First-principles data

crystal  case  functional  remark  ionization potential [eV]
ordered GaSe₀.₅S₀.₅  nanosheet  PBEsol+D3(BJ)  doubtful  5.79
Cd₂PI  nanosheet, on the lattice of Cd2AsI  rSCAN  -  4.73
ordered MoSe₀.₅S₁.₅  nanosheet  PW91  -  5.80
ZnO  sheet  GGA-PBE  -  4.26
PbO  nanosheet, +0.5% biaxial strain in its plane  GGA-PBEsol  -  4.84
WMoSe3Te  sheet, +0.75% uniaxial strain in its plane, at right angles to a shortest lattice vector  GGA-PBE  doubtful  5.30
WSSe  nanosheet  MS2  doubtful  5.21
ordered HfS₀.₅Se₁.₅  nanosheet, on the lattice of Pt2SSe3  PBE+D3(BJ)  -  5.53